Simulation summary

At the HSE06 level, the complex formed by a substitutional C impurity at the O site and a substitutional Sr impurity at the Hf site in monoclinic HfO2 (charge -1, spin 1/2, on the O site with 3 Hf at a mean 2.08 Å, about C1 symmetry, nucleus: O with 3 Hf at 2.04 to 2.15 Å, 2.71 Å from the atom with the most spin) (remark: the sign means little, as η is near 1) shows an electric quadrupole interaction constant eQV_zz/h of O-17 of 0.75 MHz and a nuclear quadrupole coupling asymmetry η of 0.99.